First-principles data

α-cristobalite SiO₂(101) surface with 4.9 single silanol groups per nm², band of the symmetric C-H stretch of CH3 bonded to Si (3 modes per cell) at the reacting site before the step O-SiMe3* + AlMe3 → O-AlMe2* + SiMe4 (earlier: SiMe3(NMe2) binds at O-H and loses NMe2 as HNMe2), cell area 1.6 nm² / DFT-PBEsol (remark: such values missed their lab check in r2SCAN+rVV10) / harmonic vibrational frequency (intensity-weighted average): 2945 1/cm
bare (111)-oriented Ir, band of the Ir-O stretch of O bonded to Ir and Ru (2 modes per cell) at the reacting site after the step RuO4 → RuO3* + O*, cell area 1.0 nm² / rev-vdW-DF2 (remark: such values missed their lab check in r2SCAN+rVV10; the product may have lower forms) / harmonic vibrational frequency (intensity-weighted average): 460 1/cm
Si(100)-(2×1), with one H on each dimer atom, band of the bend of CH bonded to two C (mixed with the skeletal bend at C bonded to two C and Si; the 8th highest in wavenumber of 9 such; one mode per cell) at the reacting site after the step Si-H* + SiPh(OMe)3 → Si-SiPh(OMe)2* + MeOH, 1.2 nm² cell / rev-vdW-DF2 (remark: the product may have lower forms) / band position (harmonic approximation): 730 1/cm
bare (0001)-oriented Ru, band of the Ru-W stretch of W bonded to four F and three Ru (mixed with the Ru-F stretch of F bonded to Ru and W; one mode per cell) at the reacting site after the step WF5* → WF4* + F* (earlier: WF6 dissociates at its bond to F), cell area 1.0 nm² / rev-vdW-DF2 (remark: such values missed their lab check in r2SCAN+rVV10; the product may have lower forms) / band position (harmonic approximation): 286 1/cm
a-InGaZnO₄ terminated by OH at an areal density of 6.9 nm⁻², band of the Zr-O stretch of OH bonded to In and Zr (one mode per cell) at the reacting site before the step O-ZrCl3* + H2O → O-ZrCl2(OH)* + HCl (earlier: ZrCl4 binds at O-H and loses Cl as HCl), cell area 1.2 nm² / rev-vdW-DF2 (remark: such values missed their lab check in r2SCAN+rVV10; one small patch, and a learned potential made the glass; other bonds also changed, which the equation doesn't show; less sure, as it couples to atoms that were held) / band position (harmonic approximation): 573 1/cm